Computed values

Within DFT (r2SCAN), Se on Si's site next to Sn on Si's site in diamond cubic Si (space group Fd-3m) (in its lowest form at each charge) is found to have a transition level above valence band (+1/0) of 0.62 eV, a pressure coefficient of the transition level's height above the valence band (+1/0) of -10 meV/GPa and a pressure coefficient of the transition level's depth below the conduction band (+1/0) of -8 meV/GPa.
Within DD-r2SCAN, Hf-site Ga paired with a vacancy on the O sublattice in ordered Hf0.5Zr0.5O2 (space group Pc) (O position, neighbour shell 2 Hf + 1 Zr averaging 2.11 Å, spin moment 1 μB at q = +2, 0 μB at q = +1) (remark: the host itself traps this carrier about as well) is found to have a transition level above valence band (+2/+1) of 0.94 eV and a transition level below conduction band (+2/+1) of 5.39 eV.